First-principles data

Compound & Space group & Case & Functional & Remark & Result \\
\hline
β-Si3N4 & P63/m & interstitial Si, charge -1, spin 1/2, about Cs symmetry, nucleus: N with 3 Si at 1.73 to 1.75 Å, 2.96 Å from the atom with the most spin, mean of 2 alike & r2SCAN on HSE06 geometries & in a test radical the isotropic part was over 25% off the all-electron value & ¹⁴N isotropic hyperfine coupling constant 3.66 MHz; dipolar hyperfine coupling T of ¹⁴N (A∥ = A$_{iso}$ + 2T) 1.29 MHz \\
GaN (gallium mononitride) & - & F-on-N substitution neighboring a Ga-site vacancy, charge 0, spin 1/2, about C1 symmetry, nucleus: N with 3 Ga at 1.92 to 1.93 Å, with the most spin & PBEsol on HSE06 geometries & - & ¹⁴N isotropic hyperfine coupling constant 23.3 MHz; dipolar hyperfine coupling T of ¹⁴N (A∥ = A$_{iso}$ + 2T) 27.7 MHz; ¹⁴N quadrupole coupling constant e²qQ/h 2.18 MHz; spin density integrated over the atom's Voronoi cell 0.611 electrons \\